Relaxed structures from a DFT study of interstitial F in a stack of monoclinic HfO2(001) between TiN(111) electrodes

They can include metastable forms and reference structures, such as a clean host or a free molecule. Learned potentials proposed many of the starting structures, and made any amorphous part.

A periodic cell (FHf72N60O144Ti80, net moment 0.3 μB), relaxed in r2SCAN:
357
Lattice="15.3412 0 0 0 10.3626 0 -0.6477 1.15 25.4566" pbc="T T T"
Ti 4.867 7.961 0.009
Ti 9.411 0.082 0.132
Ti 0.29 0.218 0.072
Ti 6.455 0.169 0.072
Ti 1.748 2.722 0.105
Ti 4.886 2.705 0.052
Ti 7.964 2.788 0.088
Ti 9.422 5.333 0.111
Ti 0.25 5.405 0.096
Ti 1.748 7.937 0.107
Ti 7.91 7.949 0.062
N 1.861 1 1.129
N 4.862 1.004 1.142
N 11.037 1.018 1.129
N 14.082 1.053 1.127
N 0.265 3.621 1.148
N 3.35 3.597 1.126
N 6.408 3.631 1.131
N 12.557 3.65 1.117
N 1.842 6.182 1.107
N 4.86 6.193 1.117
N 11.031 6.2 1.104
N 14.042 6.24 1.131
N 0.237 8.808 1.137
N 3.333 8.774 1.148
N 12.535 8.825 1.1
N 7.942 1.033 1.22
N 9.501 3.597 1.169
N 7.937 6.207 1.173
N 9.483 8.744 1.182
N 6.417 8.774 1.165
Ti 3.347 1.843 2.321
Ti 12.565 1.883 2.282
Ti 1.833 4.486 2.327
Ti 4.874 4.464 2.291
Ti 11.041 4.48 2.308
Ti 14.061 4.48 2.305
Ti 3.337 7.031 2.299
Ti 12.546 7.054 2.273
Ti 4.875 9.646 2.324
Ti 1.824 9.659 2.329
Ti 11.026 9.663 2.337
Ti 14.057 9.663 2.292
Ti 0.283 1.883 2.372
Ti 6.426 1.892 2.368
Ti 9.46 1.908 2.371
Ti 7.928 4.48 2.363
Ti 6.419 7.04 2.354
Ti 0.258 7.08 2.352
Ti 9.48 7.081 2.352
Ti 7.946 9.638 2.387
N 12.539 0.169 3.55
N 1.814 2.73 3.582
N 4.871 2.739 3.571
N 7.949 2.755 3.607
N 11.024 2.76 3.577
N 14.07 2.76 3.557
N 0.271 5.334 3.57
N 3.342 5.331 3.565
N 6.404 5.332 3.58
N 9.487 5.338 3.595
N 12.541 5.356 3.561
N 1.809 7.912 3.579
N 4.874 7.914 3.57
N 7.949 7.916 3.606
N 11.019 7.932 3.583
N 14.061 7.943 3.55
N 0.271 10.508 3.57
N 3.339 10.503 3.57
N 6.406 10.512 3.589
N 9.491 10.514 3.602
Ti 1.803 1.004 4.829
Ti 4.857 0.993 4.814
Ti 7.946 1.035 4.828
Ti 11.027 1.034 4.832
Ti 14.074 1.022 4.788
Ti 0.284 3.625 4.795
Ti 3.333 3.59 4.791
Ti 6.418 3.601 4.812
Ti 12.535 3.617 4.825
Ti 1.796 6.177 4.826
Ti 4.855 6.174 4.799
Ti 7.94 6.218 4.83
Ti 14.089 6.215 4.797
Ti 0.275 8.795 4.782
Ti 3.332 8.767 4.809
Ti 6.414 8.782 4.822
Ti 12.545 8.788 4.817
Ti 9.472 3.629 4.85
Ti 11.007 6.21 4.856
Ti 9.474 8.791 4.864
N 0.298 1.84 6.007
N 3.349 1.848 6.006
N 6.404 1.855 6.004
N 9.472 1.873 6.003
N 12.498 1.937 6.042
N 1.828 4.432 6.007
N 4.86 4.49 5.985
N 7.92 4.462 6.043
N 14.103 4.478 5.995
N 0.279 7.042 5.997
N 3.345 7.035 6.009
N 6.398 7.039 6.005
N 9.497 7.064 6.021
N 12.525 7.114 6.044
N 1.82 9.62 6.011
N 7.924 9.64 6.045
N 4.853 9.665 5.986
N 11.017 9.664 6.031
N 14.085 9.665 5.976
N 11.021 4.477 6.06
Ti 14.131 2.667 7.009
Ti 1.855 2.717 7.121
Ti 4.905 2.77 7.055
Ti 0.302 5.297 7.112
Ti 6.41 5.297 7.12
Ti 9.454 5.367 7.129
Ti 12.623 5.405 7.073
Ti 1.806 7.885 7.13
Ti 14.129 7.949 7.078
Ti 4.907 7.953 7.062
Ti 0.272 10.416 7.134
Ti 6.405 10.469 7.115
Ti 9.45 10.53 7.134
Ti 12.613 10.546 7.069
Ti 7.916 2.69 7.2
Ti 10.893 2.764 7.199
Ti 3.356 5.305 7.171
Ti 7.933 7.862 7.195
Ti 3.36 10.48 7.18
Ti 11.01 8.01 7.268
O 14.008 1.117 8.415
O 3.378 3.432 8.393
O 6.266 3.531 8.45
O 14.028 6.336 8.37
O 3.362 8.618 8.381
F 13.354 3.892 8.491
O 0.436 8.718 8.547
O 6.271 8.719 8.451
O 7.912 0.879 8.552
O 0.538 3.455 8.596
O 7.91 6.066 8.554
O 11.18 2.9 9.236
O 11.192 8.039 9.299
Hf 4.226 1.77 9.636
Hf 4.214 6.944 9.635
Hf 9.513 1.879 9.677
Hf 9.492 7.068 9.687
Hf 2.154 4.516 9.794
Hf 2.164 9.702 9.792
Hf 15 2.073 9.901
Hf 7.27 4.512 9.94
Hf 15.033 7.259 9.86
Hf 12.223 9.631 9.89
Hf 7.275 9.703 9.938
Hf 12.149 4.443 10.09
O 5.589 0.492 10.322
O 5.574 5.661 10.319
O 10.636 10.736 10.418
O 0.533 5.556 10.456
O 10.578 5.58 10.487
O 0.565 10.776 10.458
O 13.767 8.541 10.845
O 8.723 8.523 10.95
O 3.518 3.311 10.975
O 8.727 3.342 10.952
O 13.743 3.325 10.967
O 3.53 8.495 10.97
O 3.148 0.716 11.184
O 8.278 0.77 11.241
O 13.476 0.784 11.21
O 3.141 5.898 11.189
O 13.445 5.954 11.21
O 8.237 5.954 11.259
O 0.972 3.205 11.419
O 0.982 8.395 11.403
O 6.29 3.54 11.597
O 6.292 8.73 11.598
O 11.427 3.64 11.888
O 11.459 8.819 11.869
Hf 4.71 4.777 12.131
Hf 14.913 9.94 12.139
Hf 4.709 9.96 12.131
Hf 14.915 4.764 12.16
Hf 9.825 9.99 12.225
Hf 9.764 4.826 12.266
Hf 2.422 2.202 12.552
Hf 7.546 2.224 12.575
Hf 12.69 2.191 12.605
Hf 2.425 7.389 12.551
Hf 7.536 7.425 12.582
Hf 12.661 7.389 12.579
O 5.94 0.999 12.95
O 0.861 0.893 13.002
O 11.024 1.074 12.966
O 0.867 6.084 13
O 5.934 6.186 12.953
O 11.023 6.238 12.99
O 4.01 3.315 13.525
O 14.259 3.279 13.547
O 4.011 8.497 13.526
O 14.247 8.458 13.507
O 9.112 3.304 13.59
O 9.123 8.487 13.583
O 13.798 0.632 13.821
O 3.563 0.675 13.782
O 8.67 0.669 13.829
O 13.806 5.808 13.823
O 3.562 5.86 13.79
O 8.66 5.856 13.848
O 1.603 3.022 14.29
O 1.597 8.211 14.284
O 6.728 3.001 14.355
O 6.728 8.185 14.364
O 11.945 2.876 14.507
O 11.949 8.052 14.503
Hf 0.002 1.748 14.78
Hf 5.112 1.77 14.769
Hf 10.235 1.765 14.815
Hf -0.003 6.933 14.775
Hf 10.24 6.947 14.827
Hf 5.111 6.952 14.775
Hf 2.883 4.374 15.181
Hf 7.994 4.364 15.227
Hf 13.13 4.354 15.237
Hf 13.126 9.533 15.23
Hf 2.883 9.555 15.183
Hf 8.005 9.551 15.219
O 11.428 5.46 15.546
O 11.425 10.636 15.529
O 1.259 5.578 15.584
O 6.356 5.564 15.58
O 1.26 10.749 15.585
O 6.359 10.74 15.572
O 4.444 3.259 16.141
O 4.444 8.438 16.144
O 14.7 3.244 16.169
O 9.572 3.259 16.191
O 9.579 8.439 16.2
O 14.7 8.428 16.166
O 3.992 5.901 16.426
O 9.102 5.908 16.445
O 14.228 5.913 16.442
O 3.993 11.083 16.407
O 9.103 11.088 16.422
O 14.231 11.087 16.435
O 2.095 3.623 16.995
O 7.187 3.598 17.009
O 2.098 8.798 17.006
O 7.204 8.783 17.023
O 12.4 3.713 17.144
O 12.398 8.892 17.136
Hf 0.455 4.813 17.415
Hf 5.552 4.798 17.408
Hf 10.677 4.803 17.426
Hf 0.451 9.986 17.418
Hf 5.551 9.973 17.397
Hf 10.668 9.972 17.413
Hf 3.319 2.208 17.81
Hf 8.446 2.207 17.829
Hf 13.588 2.207 17.847
Hf 3.319 7.386 17.827
Hf 8.453 7.39 17.851
Hf 13.578 7.393 17.863
O 11.854 1.122 18.104
O 11.848 6.324 18.121
O 6.814 0.983 18.223
O 1.665 1.05 18.171
O 1.676 6.219 18.197
O 6.814 6.174 18.232
O -0.199 3.335 18.785
O 4.883 3.318 18.766
O 10.005 3.307 18.788
O -0.2 8.513 18.812
O 4.886 8.497 18.77
O 10.008 8.502 18.816
O 9.544 5.842 19.047
O 4.436 11.04 19.022
O 9.522 11.011 19.011
O 4.443 5.861 19.063
O 14.671 5.858 19.062
O 14.668 11.025 19.062
O 2.538 2.945 19.64
O 7.621 2.976 19.611
O 2.534 8.116 19.661
O 7.635 8.145 19.66
O 12.873 2.811 19.768
O 12.853 8.02 19.792
Hf 11.143 1.72 19.998
Hf 6.007 1.759 20.02
Hf 6.025 6.931 20.047
Hf 11.128 6.927 20.039
Hf 0.88 1.782 20.058
Hf 0.872 6.965 20.078
Hf 3.722 4.381 20.432
Hf 8.9 4.35 20.445
Hf 3.729 9.567 20.413
Hf 14.017 4.374 20.452
Hf 8.868 9.585 20.457
Hf 14.022 9.558 20.488
O 12.305 5.449 20.671
O 12.308 10.601 20.704
O 2.099 5.558 20.815
O 2.102 10.729 20.777
O 7.286 5.586 20.952
O 7.241 10.767 20.969
O 10.549 3.292 21.324
O 0.206 3.228 21.421
O 5.294 3.232 21.373
O 5.315 8.424 21.373
O 10.449 8.457 21.415
O 0.193 8.398 21.486
O 4.864 11.062 21.626
O 9.944 11.066 21.554
O 4.911 5.838 21.709
O -0.27 5.859 21.71
O 9.947 5.879 21.662
O -0.268 11.046 21.692
O 8.099 3.466 22.171
O 2.932 3.663 22.237
O 7.989 8.715 22.299
O 2.989 8.879 22.265
O 13.269 3.845 22.378
O 13.279 9.071 22.511
Hf 6.433 4.598 22.623
Hf 1.27 4.754 22.722
Hf 11.525 4.78 22.684
Hf 1.317 9.95 22.74
Hf 6.307 9.867 22.664
Hf 11.451 9.928 22.701
Hf 14.046 2.043 22.86
Hf 4.037 2.149 22.939
Hf 9.68 2.299 22.945
Hf 4.104 7.326 22.927
Hf 14.086 7.262 22.916
Hf 9.385 7.452 22.943
O 12.112 1.474 23.098
O 12.182 6.618 23.166
O 2.27 1.257 23.325
O 2.478 6.276 23.317
O 5.675 3.121 24.064
O 7.369 5.637 24.146
O 5.727 8.304 24.086
O -0.112 3.073 24.186
O 4.548 10.795 24.217
O 7.265 10.791 24.231
O 10.127 10.934 24.236
O 8.726 2.963 24.544
Ti 11.935 1.305 25.246
Ti 2.69 1.199 25.349
Ti 2.659 6.417 25.329
Ti 11.929 6.503 25.269
Ti 10.389 3.899 25.421
Ti 13.463 3.924 25.449
Ti 5.788 6.523 25.447
Ti 10.348 9.105 25.409
Ti 13.437 9.134 25.396

A periodic cell (FHf72N60O144Ti80, net moment 0.4 μB), relaxed in r2SCAN:
357
Lattice="15.3412 0 0 0 10.3626 0 -0.6477 1.15 25.4566" pbc="T T T"
Ti 14.119 2.771 -0.001
Ti 4.871 7.961 0.014
Ti 9.421 0.083 0.136
Ti 0.295 0.217 0.079
Ti 6.46 0.168 0.073
Ti 1.755 2.718 0.11
Ti 4.891 2.697 0.056
Ti 7.969 2.783 0.092
Ti 9.428 5.331 0.111
Ti 0.254 5.404 0.102
Ti 1.752 7.941 0.116
Ti 7.914 7.945 0.062
N 1.864 0.999 1.141
N 4.867 1.003 1.15
N 11.045 1.015 1.132
N 14.089 1.052 1.138
N 3.354 3.595 1.131
N 6.413 3.626 1.136
N 12.562 3.647 1.125
N 1.847 6.181 1.107
N 4.867 6.192 1.117
N 11.037 6.198 1.106
N 14.048 6.235 1.136
N 0.244 8.807 1.146
N 12.542 8.824 1.107
N 7.949 1.029 1.222
N 0.272 3.619 1.157
N 9.508 3.593 1.17
N 7.942 6.204 1.176
N 9.489 8.745 1.185
N 3.34 8.774 1.154
N 6.424 8.772 1.168
Ti 3.351 1.844 2.337
Ti 12.57 1.877 2.292
Ti 1.836 4.486 2.333
Ti 4.879 4.458 2.29
Ti 11.042 4.477 2.313
Ti 14.066 4.477 2.316
Ti 3.342 7.023 2.303
Ti 12.553 7.05 2.276
Ti 4.886 9.645 2.329
Ti 1.828 9.659 2.339
Ti 11.039 9.661 2.343
Ti 14.07 9.66 2.306
Ti 0.289 1.886 2.387
Ti 6.439 1.887 2.373
Ti 9.468 1.904 2.372
Ti 7.937 4.475 2.364
Ti 6.423 7.04 2.359
Ti 0.264 7.075 2.357
Ti 9.484 7.079 2.352
Ti 7.954 9.637 2.393
N 12.547 0.173 3.567
N 1.815 2.727 3.6
N 4.878 2.729 3.574
N 7.959 2.75 3.614
N 11.034 2.755 3.584
N 14.081 2.753 3.569
N 0.279 5.326 3.582
N 3.345 5.318 3.566
N 6.42 5.326 3.576
N 9.494 5.332 3.601
N 12.545 5.355 3.559
N 1.812 7.915 3.579
N 4.882 7.914 3.571
N 7.957 7.916 3.611
N 11.021 7.933 3.585
N 14.065 7.943 3.557
N 0.274 10.517 3.586
N 3.345 10.508 3.584
N 6.415 10.51 3.599
N 9.502 10.515 3.61
Ti 4.869 0.99 4.824
Ti 7.952 1.026 4.836
Ti 14.078 1.024 4.798
Ti 0.298 3.614 4.823
Ti 3.338 3.583 4.806
Ti 6.407 3.604 4.822
Ti 12.558 3.619 4.83
Ti 1.801 6.205 4.814
Ti 4.872 6.165 4.782
Ti 7.954 6.212 4.83
Ti 11.028 6.225 4.85
Ti 14.094 6.226 4.796
Ti 0.28 8.791 4.8
Ti 3.352 8.763 4.793
Ti 6.427 8.776 4.835
Ti 12.539 8.79 4.823
Ti 1.797 0.996 4.877
Ti 11.013 1.045 4.856
Ti 9.488 3.613 4.862
Ti 9.471 8.794 4.878
N 6.416 1.841 6.028
N 0.281 1.862 6.03
N 3.35 1.855 6.014
N 9.501 1.881 6.026
N 12.517 1.922 6.043
N 4.904 4.466 5.954
N 7.942 4.462 6.049
N 11.025 4.485 6.037
N 14.078 4.461 5.985
N 0.308 7.025 6.036
N 3.334 7.021 6.005
N 6.407 7.038 6.011
N 9.503 7.066 6.026
N 12.517 7.113 6.037
N 1.829 9.635 6.006
N 14.091 9.65 6.008
N 4.864 9.65 5.994
N 11.027 9.669 6.038
N 1.818 4.422 6.055
N 7.929 9.638 6.057
Ti 14.111 2.708 7.111
Ti 4.915 2.766 7.069
Ti 0.188 5.238 7.103
Ti 3.44 5.239 7.052
Ti 6.426 5.296 7.113
Ti 9.477 5.375 7.141
Ti 12.613 5.363 7.065
Ti 4.866 7.91 7.071
Ti 14.095 7.88 7.074
Ti 1.827 7.976 7.08
Ti 6.408 10.46 7.128
Ti 9.465 10.54 7.139
Ti 12.636 10.55 7.096
Ti 7.951 2.694 7.197
Ti 7.946 7.865 7.209
Ti 0.267 10.486 7.151
Ti 3.366 10.487 7.178
Ti 1.828 2.622 7.295
Ti 11.021 2.824 7.265
Ti 11.015 8.011 7.28
O 6.312 3.569 8.423
O 3.424 3.657 8.433
F 1.927 6.02 8.409
O 14.061 6.25 8.404
O 3.344 8.539 8.4
O 7.913 0.903 8.548
O 13.93 1.05 8.452
O 0.404 3.681 8.517
O 7.938 6.063 8.55
O 0.505 8.567 8.584
O 6.139 8.626 8.569
O 11.211 2.846 9.298
O 11.194 8.067 9.306
Hf 4.119 1.779 9.609
Hf 9.51 1.882 9.685
Hf 9.514 7.08 9.703
Hf 2.131 9.769 9.74
Hf -0.237 2.062 9.797
Hf 4.757 7.399 9.828
Hf 2.047 4.331 9.932
Hf 12.24 4.447 9.881
Hf 7.306 4.504 9.937
Hf 7.27 9.738 9.934
Hf 12.221 9.684 9.894
Hf 14.937 7.281 9.954
O 5.537 0.479 10.332
O 5.658 5.697 10.323
O 10.626 5.537 10.397
O 10.577 10.703 10.402
O 0.547 5.615 10.499
O 0.48 10.683 10.451
O 13.803 3.386 10.812
O 13.71 8.571 10.898
O 3.526 3.308 11.044
O 8.743 3.331 10.955
O 3.236 5.949 11.041
O 8.659 8.533 10.982
O 3.471 8.571 10.974
O 3.116 0.709 11.222
O 8.241 0.772 11.244
O 13.418 0.783 11.229
O 8.296 5.947 11.242
O 13.444 6.018 11.2
O 0.92 8.347 11.42
O 6.11 8.501 11.366
O 0.986 3.276 11.452
O 6.294 3.547 11.575
O 11.49 3.661 11.861
O 11.421 8.829 11.875
Hf 4.702 4.804 12.088
Hf 14.862 4.785 12.147
Hf 4.672 9.988 12.129
Hf 9.842 4.805 12.217
Hf 9.807 9.997 12.234
Hf 14.883 9.962 12.153
Hf 2.4 7.353 12.49
Hf 2.437 2.199 12.587
Hf 7.54 2.245 12.575
Hf 12.678 2.209 12.558
Hf 7.552 7.387 12.572
Hf 12.641 7.417 12.586
O 11.006 1.096 12.946
O 0.847 0.924 12.987
O 5.955 0.975 12.954
O 0.869 6.047 13.014
O 5.957 6.162 12.961
O 11.011 6.26 12.97
O 4.021 3.323 13.542
O 14.249 3.279 13.506
O 3.988 8.487 13.493
O 14.234 8.463 13.527
O 9.118 3.323 13.574
O 9.109 8.488 13.587
O 3.56 5.857 13.743
O 13.795 0.635 13.83
O 3.564 0.68 13.783
O 8.666 0.679 13.828
O 13.791 5.814 13.815
O 8.651 5.875 13.824
O 1.605 3.019 14.309
O 6.728 3.011 14.348
O 1.595 8.198 14.257
O 6.683 8.252 14.27
O 11.946 2.877 14.497
O 11.931 8.062 14.509
Hf 5.101 6.963 14.741
Hf -0.009 1.753 14.774
Hf 5.113 1.781 14.772
Hf 10.238 1.776 14.805
Hf -0.001 6.933 14.765
Hf 10.228 6.955 14.819
Hf 2.887 4.381 15.176
Hf 7.995 4.381 15.209
Hf 13.119 4.356 15.222
Hf 2.866 9.539 15.163
Hf 13.126 9.537 15.231
Hf 7.993 9.559 15.207
O 11.417 5.462 15.53
O 11.419 10.641 15.521
O 1.266 5.587 15.588
O 6.363 5.596 15.576
O 1.248 10.74 15.568
O 6.364 10.76 15.58
O 4.448 3.266 16.145
O 4.437 8.444 16.122
O 9.566 3.267 16.18
O 14.692 3.251 16.153
O 9.567 8.446 16.194
O 14.699 8.429 16.168
O 3.99 5.908 16.403
O 9.098 5.915 16.434
O 14.226 5.915 16.435
O 3.989 11.088 16.401
O 9.097 11.092 16.417
O 14.229 11.091 16.437
O 2.098 3.629 16.992
O 7.183 3.607 16.994
O 2.092 8.795 16.99
O 7.18 8.763 16.988
O 12.394 3.717 17.134
O 12.394 8.897 17.135
Hf 0.455 4.818 17.407
Hf 5.552 4.807 17.395
Hf 10.673 4.807 17.416
Hf 0.449 9.988 17.412
Hf 5.543 9.978 17.387
Hf 10.663 9.978 17.404
Hf 3.319 2.214 17.806
Hf 8.439 2.213 17.818
Hf 13.584 2.213 17.84
Hf 3.316 7.389 17.816
Hf 8.446 7.396 17.843
Hf 13.578 7.397 17.855
O 11.851 1.127 18.098
O 11.846 6.326 18.113
O 6.814 0.978 18.222
O 1.666 1.052 18.165
O 1.678 6.219 18.197
O 6.816 6.173 18.235
O -0.201 3.338 18.777
O 4.884 3.325 18.763
O 9.999 3.312 18.778
O -0.201 8.517 18.809
O 4.88 8.499 18.759
O 10.001 8.507 18.809
O 9.541 5.847 19.04
O 4.435 11.044 19.019
O 9.52 11.016 19.007
O 4.44 5.866 19.053
O 14.671 5.863 19.058
O 14.667 11.03 19.061
O 2.536 2.949 19.637
O 7.617 2.982 19.604
O 7.624 8.159 19.645
O 2.53 8.124 19.651
O 12.869 2.819 19.76
O 12.85 8.024 19.785
Hf 11.141 1.723 19.991
Hf 6.006 1.762 20.016
Hf 6.022 6.934 20.042
Hf 11.128 6.931 20.03
Hf 0.879 1.785 20.053
Hf 0.873 6.968 20.074
Hf 3.723 4.383 20.427
Hf 8.898 4.354 20.439
Hf 14.016 4.377 20.446
Hf 3.726 9.569 20.408
Hf 8.866 9.59 20.452
Hf 14.021 9.56 20.484
O 12.306 5.455 20.668
O 12.307 10.607 20.7
O 2.102 5.565 20.816
O 2.102 10.733 20.777
O 7.287 5.594 20.952
O 7.241 10.774 20.972
O 10.546 3.293 21.318
O 0.205 3.231 21.417
O 5.295 3.236 21.372
O 5.312 8.428 21.369
O 10.446 8.459 21.408
O 0.194 8.401 21.483
O 4.862 11.065 21.626
O 9.944 11.068 21.552
O 4.911 5.842 21.706
O -0.27 5.862 21.709
O 9.948 5.882 21.659
O -0.268 11.048 21.693
O 8.099 3.47 22.168
O 2.932 3.663 22.233
O 7.986 8.715 22.292
O 2.986 8.877 22.261
O 13.267 3.843 22.37
O 13.275 9.066 22.497
Hf 6.433 4.601 22.62
Hf 1.273 4.757 22.72
Hf 11.525 4.78 22.68
Hf 6.306 9.871 22.664
Hf 11.451 9.928 22.697
Hf 1.318 9.953 22.74
Hf 14.049 2.047 22.862
Hf 4.038 2.152 22.94
Hf 9.678 2.301 22.94
Hf 4.105 7.33 22.927
Hf 14.09 7.265 22.916
Hf 9.383 7.454 22.939
O 12.12 1.469 23.101
O 12.192 6.612 23.172
O 2.274 1.257 23.328
O 2.481 6.277 23.32
O 5.679 3.123 24.065
O 7.37 5.634 24.148
O 5.729 8.303 24.086
O -0.109 3.073 24.191
O 4.553 10.793 24.218
O 7.27 10.787 24.235
O 10.133 10.934 24.236
O 8.731 2.961 24.544
Ti 11.941 1.306 25.246
Ti 2.664 6.414 25.333
Ti 11.934 6.499 25.272
Ti 2.694 1.201 25.352
Ti 10.399 3.895 25.423
Ti 5.795 6.52 25.45
Ti 10.35 9.105 25.411
Ti 13.441 9.137 25.41
